mBEEF predicts that Li_{Al} in Ti2AlC MAX phase [P63/mmc] (substituted fraction x = 1/8) has a mean density of states in a window of roughly ±0.4 eV centred on EF of 0.475 states/eV per atom.

HSE06 gives As_{Si} in BaCuAlSi2 [I-4m2] (substituted fraction x = 1/10) a mean density of states in a window of roughly ±0.4 eV centred on EF of 0.236 states/eV per atom.

WC gives Pd3Ni7 [P-6m2] a mean density of states in a window of roughly ±0.4 eV centred on EF of 1.625 states/eV per atom, a spin polarisation in the vicinity of the Fermi level of -61.82 % and a max. atomic spin moment ms of 0.773 μB.

r²SCAN+D3(BJ)-ATM+SOC gives K_{Ba} (site 1 of 2) in Ba3LaTe4 [Cmmm] (substituted fraction x = 1/12) a mean density of states in a window of roughly ±0.4 eV centred on EF of 0.393 states/eV per atom.

r2SCAN gives Ga_{Si} (next to 2 Si and 6 Zr) in ZrSi2 (zirconium disilicide) [C2/c] (substituted fraction x = 1/20) a mean density of states in a window of roughly ±0.4 eV centred on EF of 0.210 states/eV per atom.

PBEsol predicts that Pt substituting for Ni in RhNi2Zn3 [P4/mmm] (1 in 8) has a mean density of states in a window of roughly ±0.4 eV centred on EF of 0.399 states/eV per atom.

r²SCAN+SOC predicts that Va_{Ir}^0 in cubic potassium hexabromoiridate (periodic cell with 36 atoms) has a mean density of states in a window of roughly ±0.4 eV centred on EF of 0.857 states/eV per atom.

PBEsol predicts that MnFe3Co3Pt [P4mm] (remark: not the ground state) has a mean density of states in a window of roughly ±0.4 eV centred on EF of 1.299 states/eV per atom, a spin polarisation in the vicinity of the Fermi level of -1.98 % and a max. atomic spin moment ms of 2.920 μB.